First-principles data

1. orthorhombic DyRhO$_3$(001) slab: r2SCAN surface energy γ 1.9 J/m2
2. CO2 (R-3c), (10-10) surface: r²SCAN+rVV10 surface energy γ 0.1 J/m2
3. indium gallium nitride (InGa$_3$N$_4$) (P$\bar{4}$3m), (221) surface: r2SCAN (remark: may be polar) surface energy γ 2.3 J/m2
4. Hf$_8$C$_4$N(10$\bar{1}$7) slab (R$\bar{3}$m): r2SCAN surface energy γ 2.2 J/m2
5. potassium magnesium tin telluride (K$_2$MgSnTe$_4$) (I$\bar{4}$2m), (110) surface: r²SCAN+rVV10 (remark: may be polar) surface energy γ 0.7 J/m2
6. Zr3N2 (R-3c), (11-23) surface: PBEsol surface energy γ 2.1 J/m2
7. ScCuPb (P63mc), (20-23) surface: r2SCAN surface energy γ 1.2 J/m2
8. LaPd$_5$ intermetallic (P6/mmm), (10$\bar{1}$0) surface: r2SCAN surface energy γ 1.5 J/m2
9. Cu3Ga3Te4Se2 (C2), (40-1) surface: r²SCAN+rVV10 surface energy γ 0.6 J/m2
10. Y$_4$N$_2$Te$_2$S(10$\bar{1}$) slab (C2/m): r²SCAN+rVV10 surface energy γ 1.0 J/m2
11. Co$_3$GaPb$_2$ intermetallic (P6/mmm), (10$\bar{1}$0) surface: r2SCAN surface energy γ 0.6 J/m2
12. thorium tin nitride (Th$_3$Sn$_2$N$_2$) (C2/m), (111) surface: r²SCAN+rVV10 surface energy γ 1.1 J/m2